With DFT-r2SCAN, we obtain for a Ga monovacancy paired with P replacing N in α-gallium nitride (charge -3, Cs symmetry, local vibrational mode: the 2nd highest of 3, in a phonon gap) (remark: its lab check passed, but had no case like this) a harmonic vibrational wavenumber of 428 cm^-1.
With r2SCAN+rVV10, we obtain for the band of the B-O stretch of O bonded to B and Hf (mixed with the B-O stretch of O bonded to B and Si; one mode per cell) at the reacting site after the step B-O-H* + Hf(NMe2)4 → B-O-Hf(NMe2)3* + HNMe2 (earlier: BCl3 binds at O-H and loses Cl as HCl, then H2O replaces the grafted group's Cl with OH, releasing HCl (twice)) on α-cristobalite SiO2(101) with 4.9 single silanols per nm² (1.6 nm² cell) (remark: such values missed their lab check in r2SCAN+rVV10; the product may have lower forms) an ω_harm of 1375 cm^-1 and a harmonic wavenumber ν̃ of the deuterated analogue (D instead of H) of 1363 cm^-1.
Calculations on the band of the skeletal bend at C bonded to two C and O (mixed with the rock of CH3 bonded to C; C-C stretch of CH bonded to two C; the highest in wavenumber of 4 such; 2 modes per cell) at the reacting site after the step Si-H* + Ir(acac)3 → Si-Ir(acac)2* + Hacac on H-passivated Si(100)-2×1 surface made up of H–Si–Si–H dimers (computational cell 1.2 nm² in area) with rev-vdW-DF2 (remark: the product may have lower forms) yield a mean harmonic wavenumber weighted by IR intensity of 919 cm^-1.
With HSE06-D3(BJ), we obtain for the band of the rock of CH3 bonded to Si (the highest in wavenumber of 3 such; 3 modes per cell) at the reacting site after the step N-H* + SiMe3(NMe2) → N-SiMe3* + HNMe2 on β-Si3N4(10-10) with 4.5 NH2 and 4.5 NH per nm² (1.3 nm² cell) (remark: such values missed their lab check in r2SCAN+rVV10; the product may have lower forms) a mean harmonic wavenumber weighted by IR intensity of 861 cm^-1.
With rev-vdW-DF2, we obtain for the band of the antisymmetric Si-O stretch of O bonded to Ga and Si (one mode per cell) at the reacting site after the step O-H* + O-Si(SiCl3)Cl2* → (O)2Si(SiCl3)Cl* + HCl (earlier: Si2Cl6 binds at O-H and loses Cl as HCl; SiCl3 = trichlorosilyl) on a-InGaZnO₄ (6.9 OH/nm²) (computational cell 1.2 nm² in area) (remark: such values missed their lab check in r2SCAN+rVV10; one small patch, and a learned potential made the glass; the product may have lower forms) an ω_harm of 972 cm^-1.
With rev-vdW-DF2, we obtain for the band of the twist of NH2 bonded to Mo and N (mixed with the rock of NH2 bonded to Mo and N; one mode per cell) at the reacting site after the step N2H4 → NHNH2* + H* (N2H4 dissociates at a bond to H) on Mo(110) with 0.5 ML O in threefold hollows, (2×1) (computational cell 1.1 nm² in area) (remark: such values missed their lab check in r2SCAN+rVV10; the product may have lower forms) an ω_harm of 1207 cm^-1.
With r2SCAN+rVV10, we obtain for the band of the Hf-O stretch of OH bonded to Al and Hf (one mode per cell) at the reacting site after the step O-H* + AlMe3 → O-AlMe2* + CH4 on hydroxylated (1̄11) face of monoclinic-phase HfO₂ with singly coordinated OH at 2.3 nm⁻² and bridging OH at 2.3 nm⁻² (computational cell 1.3 nm² in area) (remark: such values missed their lab check in r2SCAN+rVV10; the product may have lower forms; less sure, as it couples to atoms that were held) an ω_harm of 409 cm^-1 and a harmonic wavenumber ν̃ of the deuterated analogue (D instead of H) of 385 cm^-1.
Calculations on interstitial P in zinc-blende GaP in F-43m (charge -1, C2 symmetry, local vibrational mode: the 3rd highest of 4 found about its light atoms, in a phonon gap) with HSE06 at r2SCAN's lattice (remark: its lab check passed, but had no case like this) yield an ω_harm (64-site cell, 1 k-point) of 302 cm^-1.